First-principles data

Q: What does transition-state theory on r2SCAN+rVV10 give for the reaction RuCp2 → C10H9Ru* + H* (by C-H scission; RuCp2 = bis(cyclopentadienyl)ruthenium) on clean (100) surface of TiC (A = 1.21 nm², P = 10 Pa) (remark: this method missed its lab check on sticking probabilities)?
A: The Arrhenius activation energy referenced to the adsorbed state at 250 °C is 0.83 eV, the log10 A (s⁻¹), reaction from the adsorbed state, 250 °C is 12.2, the log10 of the surface reaction rate constant relative to the adsorbed state, k in s⁻¹, T = 250 °C is 4.2, the log10 of the back-reaction rate constant in s⁻¹ at 250 °C is -3.1 and the base-10 logarithm of the per-site forward rate in s⁻¹ at 250 °C, assuming no reverse reaction is -2.0.

Task: estimate the transition-state theory on optB88-vdW//r2SCAN+rVV10 result for tetrakis(dimethylamido)hafnium adsorbed on a full inhibitor layer of (dimethylamino)dimethyl(3,3,3-trifluoropropyl)silane (bound by SiMe2(C2H4CF3)(NMe2) → SiC6H13NF3* + CH3*; 1.3 per nm²) on W(110) (clean surface) (1.48 nm² supercell) (remark: not checked against measurements; the inhibitors move aside, over an unknown barrier; with estimated vibrations).
Answer: Arrhenius E$_{a}$ for molecular desorption at 250 °C 1.27 eV, log10 of the molecular desorption rate constant in s⁻¹ at 150 °C 3.9, log10 of the molecular desorption rate constant in s⁻¹ at 250 °C 6.9 and log10 of the molecular desorption rate constant in s⁻¹ at 350 °C 8.8